the ligand redistribution TiI4(g) + Al(C2H5)3(g) → Ti(C2H5)I3(g) + Al(C2H5)2I(g) was studied in r2SCAN-D4//ωB97X-D3(BJ) (remark: not checked against measurements), where its enthalpy of the singlet transition state for step 2 of 2 relative to the separated reactants at 298 K equals 13.3 kJ/mol.
the bimolecular oxidative-addition reaction between IrCl3(g) and SiH4(g) producing IrH(SiH3)Cl3(g) was studied in PW6B95-D3(BJ)//ωB97X-D3(BJ) (remark: the same calculation in ωB97M-V missed its lab check on activation energies; spin-contaminated; a lower saddle may exist; strong spin-orbit coupling is left out), where its enthalpy of the singlet transition state for step 1 of 2 relative to the separated reactants at 298 K equals 20.3 kJ/mol.
the gas-phase silylation Ir(acac)(cod) + Si2H6 → Ir(SiH3)(cod) + SiH3OC(CH3)(CHC(CH3)(O)) (acac: acetylacetonate, cod: 1,5-cyclooctadiene) was studied in r2SCAN-D4//ωB97X-D3(BJ) (remark: not checked against measurements; a far lower saddle may exist), where its enthalpy of the singlet transition state for step 2 of 2 relative to the separated reactants at 298 K equals 35.9 kJ/mol.
the gas-phase protolysis Ni(acac)2 + N2H4 → Ni(NH2NH)(acac) + Hacac (Hacac: acetylacetone (enol), acac: acetylacetonate) was studied in r2SCAN-D4//ωB97X-D3(BJ) (remark: the same calculation in ωB97M-V missed its lab check on activation energies; a ground state's spin is unsure; spin-contaminated), where its enthalpy of the singlet transition state for step 1 of 2 relative to the separated reactants at 298 K equals 47.8 kJ/mol.
Within ωB97M-V//ωB97X-D3(BJ), the gas-phase silylation Pt(CH3)2(cod) + SiH4 → Pt(SiH3)(CH3)(cod) + CH4 (cod: 1,5-cyclooctadiene) (remark: not checked against measurements) is found to have an enthalpy of the singlet transition state for step 1 of 2 relative to the separated reactants at 298 K of 57.5 kJ/mol.
the ligand redistribution NbF5(g) + AlH3(g) → NbHF4(g) + AlH2F(g) was studied in ωB97M-V//ωB97X-D3(BJ) (remark: not checked against measurements), where its enthalpy of the singlet transition state for step 2 of 2 relative to the separated reactants at 298 K equals -87.3 kJ/mol.
the gas-phase ligand exchange Ir(acac)(CO)2 + Si2H6 → IrH(CO)2 + CH3C(O)CHC(CH3)OSiH2SiH3 (acac: acetylacetonate) was studied in PW6B95-D3(BJ)//ωB97X-D3(BJ) (remark: not checked against measurements), where its enthalpy of the singlet transition state for step 2 of 2 relative to the separated reactants at 298 K equals 93.2 kJ/mol.
the gas-phase reaction Al(CH3CH(CH3)O)(CH3)2 + HOSiH2OSiH2OH → Al(OSiH2OSiH2OH)(CH3CH(CH3)O)(CH3) + CH4 (path: direct proton transfer from the second OH; second reactant: a molecular model of a pair of neighbouring silanols; surface modeled: silica) was studied in PBE0-D3(BJ)//ωB97X-D3(BJ) (remark: not checked against measurements), where its enthalpy of the singlet transition state for step 1 of 2 relative to the separated reactants at 298 K equals -61.0 kJ/mol.